DFT results

- VNi9Zn2 [P4/mmm]: r²SCAN unscreened plasma energy of free electrons 3.06 eV, least unscreened plasma energy over polarisations 2.38 eV, lowest plasmon 11.51 eV, plasmonic quality −ε1/ε2 at 633 nm 0.55, sunlight absorbed by an opaque piece 30 %, daylight through a 10 nm film 15 %
- Y2RhSb (yttrium rhodium antimonide) [Amm2]: r²SCAN unscreened plasma energy of free electrons 1.86 eV, least unscreened plasma energy over polarisations 0.93 eV, lowest plasmon 14.00 eV, sunlight absorbed by an opaque piece 49 %, daylight through a 10 nm film 25 %, width of hyperbolic range 0.00 eV